Simulation summary

We ran B3LYP on GeSn2Te3 (P-3m1, No. 164) ((10-10) biaxial strain, ε = +1.6%) and found that its theoretical band gap is 0.00 eV.
We ran MACE-MPA-0 (machine-learned potential) on a sheet of ZrSSe (on the lattice of SnSSe) (remark: without LO-TO splitting) and found that its highest phonon wavenumber at q = 0 (without LO–TO splitting) is 289 cm-1.
When Os (P63/mmc) (+2% uniaxial strain along [11-20]) is calculated with DFT-PBEsol (remark: without LO-TO splitting), the highest phonon wavenumber at q = 0 (without LO–TO splitting) is 222 cm-1.
When scandium tantalate (C2/c, No. 15) is calculated with DFT-r2SCAN, the density ρ is 7.245 g/cc, the average nearest-neighbor distance is 1.944 Å, the lattice parameter a is 6.779 Å, the lattice parameter b is 10.62 Å, the c-axis lattice parameter is 4.944 Å and the conventional unit cell angle β is 131.7 degrees.
We ran DFT-PBE on O13Ta6 (C2/m, No. 12) and found that its V/N is 13.8 Å3/atom.
When 3C-silicon carbide (F-43m, No. 216) is calculated with DFT-PBE, the ΔE relative to R3m is 0.47 meV/atom.
When SnGeCS (R3m) is calculated with DFT-PBEsol, the N(E) within ~0.2 eV of EF is 0.275 states/eV per atom and the average band velocity magnitude at EF is 7.150 10⁵ m/s.
When HfN3Ti2 (I4/mmm, No. 139) is calculated with SevenNet-0 (machine-learned potential), the GH is 122.8 GPa, the Hill Young's modulus EH is 322.7 GPa, the elastic stiffness c11 is 473.2 GPa, the elastic stiffness c12 is 302.4 GPa, the elastic stiffness c13 is 133.0 GPa and the elastic stiffness c33 is 521.9 GPa.
When CoCu2Ni (P3m1, No. 156) ((0001) biaxial strain, ε = -2%) is calculated with DFT (LDA), the N(E) within ~0.2 eV of EF is 0.905 states/eV per atom, the average band velocity magnitude at EF is 3.225 10⁵ m/s, the spin polarization around the Fermi energy is -63.14 % and the maximum atom-resolved spin moment is 1.665 μB.
When wurtzite aluminum nitride (P63mc, No. 186) is calculated with PBE+D3(BJ), the me* is 0.35 m_e.
When Pb6Se7Sn (I4/mmm, No. 139) is calculated with DFT-PBE (remark: without LO-TO splitting), the highest phonon wavenumber at q = 0 (without LO–TO splitting) is 143 cm-1.
We ran HSE06@PBE on Au3CsSe2 (P-3m1, No. 164) and found that its theoretical min. direct gap is 2.542 eV.
When S2Te2WZr (P-6m2, No. 187) is calculated with DFT-r2SCAN, the N(E) within ~0.2 eV of EF is 0.505 states/eV per atom.
When As2BeTeY2 (P-6m2, No. 187) is calculated with SevenNet-l3i5 (machine-learned potential), the lowest q = 0 optical phonon frequency ν_opt (minus sign if imaginary) is 42.49 cm-1.
We ran DFT-r2SCAN on Ba2OsGaO6 (Fm-3m) (remark: not the ground state) and found that its lattice parameter a is 8.002 Å, its density ρ is 8.176 g/cc and its average nearest-neighbor distance is 2.157 Å.
When Ge3Si (P3m1, No. 156) is calculated with DFT (LDA), the theoretical min. direct gap is 0.427 eV.
We ran rSCAN on Zn3HgSSe2Te (Pm) and found that its theoretical min. direct gap is 0.199 eV.
When Co2MnNi2Pt2Ru (P4/mmm, No. 123) is calculated with MACE-MPA-0 (machine-learned potential), the V/N is 13.1 Å3/atom.
When Cs2IBr (P4/mmm) is calculated with DFT-PBE, the me* is 0.31 m_e.
We ran r2SCAN+rVV10 on GaLi2SbZn2 (Pm, No. 6) (remark: doubtful: it includes the strain energy of another functional's geometry) and found that its ΔEf is -0.28 eV atom⁻¹.
When A15 GaMo3 ((001) biaxial strain, ε = +1%) is calculated with DFT (LDA), the N(E) within ~0.2 eV of EF is 0.480 states/eV per atom.
When Pd4GeSi (Pmn21) is calculated with SevenNet-0 (machine-learned potential), the ΔEf is -0.61 eV atom⁻¹.
When Mo3ReS8 (Imm2, No. 44) is calculated with revTPSS, the N(E) within ~0.4 eV of EF is 0.238 states/eV per atom.
We ran GLLB-SC on GaInN4ScY (P2/m, No. 10) (uniaxially strained by -0.8% along [100]) and found that its directional harmonic mean hole mass ⟨1/mh*⟩⁻¹ is 0.559 m_e.